formula & space group & system & method & remark & result \\
\hline
AgAl2CuTe4 & I-42m, tetragonal & tellurium-site fluorine & r2SCAN+rVV10 with HSE06 band edges & - & zero phonon line (hole capture at charge 0) 1.03 eV; relaxation energy (hole capture at charge 0) 0.29 eV; mean phonon energy (hole capture at charge 0) 17 meV; lower bound on the Huang Rhys factor (hole capture at charge 0) 17.0; classical barrier to nonradiative capture (hole capture at charge 0) 0.46 eV; emission peak if radiative (hole capture at charge 0) 0.73 eV \\
Al2Ca2O9Sn2 & Pbcn, orthorhombic & missing aluminum atom, in the growth that favours it most & r2SCAN with HSE06 band edges & further charges may be stable & formation energy with Fermi level at valence band top (charge +3) 1.59 eV; formation energy with Fermi level at valence band top (charge +2) 2.41 eV; formation energy with Fermi level at valence band top (charge +1) 3.82 eV; formation energy with Fermi level at valence band top (charge 0) 5.60 eV; formation energy with Fermi level at valence band top (charge -1) 8.33 eV; formation energy with Fermi level at valence band top (charge -2) 10.91 eV \\
SnSe0.25Te0.75 & Pnma & random alloy & r2SCAN+rVV10 & - & energy of formation -0.31 eV per atom \\
ordered GaAs0.75P0.25 & P-43m, cubic & gallium-site vanadium & DFT-HSE06 & - & transition level above valence band (0/-1) 1.21 eV; transition level below conduction band (0/-1) 0.46 eV \\
FeB-type YPt & Pnma & (210) surface, ending in Pt over Y & DFT-r2SCAN & - & surface energy 1.15 J/m² \\
alpha-quartz O2Si & - & silicon-site hafnium paired with the sodium interstitial & DFT-HSE06 & - & metastable transition level above valence band (+1/0) 6.83 eV; metastable transition level below conduction band (+1/0) 0.95 eV \\
(011) C2NiY surface & Amm2, orthorhombic & top layer Ni, then C & DFT-r2SCAN & - & work function 3.76 eV \\
(010) Ca2CoO6Sb surface & P2_1/c, monoclinic & top layer 2 O, then Ca, from the bulk band edges & r2SCAN+U & - & ionization potential 6.75 eV \\
(20-1) GeO8P2Pb surface & C2/c, monoclinic & top layer a half-occupied layer of PbO2, then 2 O, from the bulk band edges & DFT-r2SCAN & - & electron affinity 3.11 eV \\
V5SiC2 & I4/mcm & dilute Co solute & DFT-r2SCAN & it replaces Si; with a chemical potential of -1.33 eV for the replaced atom & heat of solution from its element 0.89 eV \\
Ca4SiN4 & P21/c & interstitial Ca, in the growth that favours it most & r2SCAN with HSE06 band edges & further charges may be stable & formation energy with Fermi level in mid gap 2.15 eV \\
scheelite-type IO4Rb & - & hydrogen interstitial, in equilibrium with the phases into which the crystal would decompose & r2SCAN with HSE06 band edges & - & formation energy with Fermi level in mid gap 0.66 eV \\
ordered Mg0.25Hg0.75S & P-43m, cubic & mercury-on-sulfur antisite & r2SCAN+rVV10 with HSE06 band edges & - & transition level above valence band (+2/+1) 1.34 eV; transition level below conduction band (+2/+1) 0.02 eV; transition level above valence band (+1/0) 1.36 eV; transition level below conduction band (+1/0) 0.01 eV \\
AlN & - & aluminum-site zirconium paired with a missing aluminum atom & DFT-r2SCAN & v_Al can rearrange into a lower defect & binding energy (positive if they attract) (Zr_Al(+1) + v_Al(+1) → Zr_Al–v_Al(+2)) -0.47 eV; binding energy (positive if they attract) (Zr_Al(+1) + v_Al(0) → Zr_Al–v_Al(+1)) 0.31 eV; binding energy (positive if they attract) (Zr_Al(+1) + v_Al(-1) → Zr_Al–v_Al(0)) 1.29 eV; binding energy (positive if they attract) (Zr_Al(+1) + v_Al(-2) → Zr_Al–v_Al(-1)) 1.78 eV; binding energy (positive if they attract) (Zr_Al(+1) + v_Al(-3) → Zr_Al–v_Al(-2)) 2.23 eV \\
(112) ClCsF3Sb surface & I-42m, tetragonal & top layer SbF2, then 2 F, from the bulk band edges & DFT-r2SCAN & - & electron affinity 2.17 eV \\
CuAu-I ordered In0.5Ga0.5As & P-4m2, tetragonal & arsenic-site sulfur paired with indium-site tin, an ordered alloy & DFT-r2SCAN & - & lowest energy found relative to the nearest pair (charge +2, 4.8 Å apart) -0.35 eV; lowest energy found relative to the nearest pair (charge +2, 4.91 Å apart) -0.36 eV \\